{"formula": "AlIn2N4Sc", "sg": "Pmm2, No. 25", "xc": "r²SCAN+D3(BJ)-ATM", "theoretical Eg [eV]": 1.56}
{"formula": "CoPdZr4", "sg": "P4/mmm, No. 123", "case": "on the lattice of Ti4CoPd", "xc": "DFT (r2SCAN)", "remark": "doubtful: the cells may be in different spin or electronic states, so their differences needn't come from the stated change", "density of states within about 0.2 eV of the Fermi energy [states/eV per atom]": 0.733}
{"formula": "KRbSe", "sg": "P42/mmc, No. 131", "xc": "MS-B86bl", "theoretical Eg [eV]": 2.37}
{"formula": "AuCuPd2", "sg": "P4/mmm, No. 123", "xc": "DFT (r2SCAN)", "minimum optical phonon frequency ω_min at the Γ point (imaginary modes negative) [cm^-1]": 111.4}
{"formula": "RbClF", "sg": "I4/mmm", "xc": "mBJ", "remark": "doubtful", "directional harmonic mean hole mass ⟨1/mh*⟩⁻¹ [m₀]": 6.223}
{"formula": "AgCd2GaTe4", "sg": "I-42m, No. 121", "xc": "hybrid DFT (HSE06)", "volume per atom [Å³ per atom]": 33.1}
{"formula": "Mg4SnSe2Te3", "sg": "R3m", "case": "+2% biaxial strain in the (0001) plane", "xc": "DFT (PBEsol)", "remark": "without LO-TO splitting", "highest optical phonon frequency at Γ [cm^-1]": 275}
{"formula": "Cr4N", "sg": "Cmmm", "xc": "TPSS", "volume per atom [Å³ per atom]": 10.3}
{"formula": "AlSe4Ta", "sg": "P2/c, No. 13", "xc": "DFT (PBEsol)", "remark": "without LO-TO splitting", "highest optical phonon frequency at Γ [cm^-1]": 332}
{"formula": "AlAsInSb", "sg": "Pmm2, No. 25", "case": "+1.2% uniaxial strain along [010]", "xc": "hybrid DFT (HSE06)", "theoretical Eg [eV]": 0.69}
{"formula": "GaPt2Y3", "sg": "P4/mmm, No. 123", "xc": "DFT (PBEsol)", "E_form [eV atom⁻¹]": -0.98}
{"formula": "BiLiRb2", "sg": "Cmcm, No. 63", "xc": "DFT (r2SCAN)", "volume per atom [Å³ per atom]": 41.6}
{"formula": "IrNaS2", "sg": "R3m, No. 160", "xc": "hybrid DFT (HSE06)", "theoretical Eg [eV]": 2.03}
{"formula": "As2S2Se", "sg": "R-3m, No. 166", "xc": "ωB97X", "theoretical min. direct gap [eV]": 6.189}
{"formula": "As4Ga3In2Sb", "sg": "R3m, No. 160", "xc": "DFT (LDA)", "volume per atom [Å³ per atom]": 25.5}
{"formula": "KRbSnZn", "sg": "P21/m, No. 11", "xc": "DFT (LDA)", "volume per atom [Å³ per atom]": 34.0}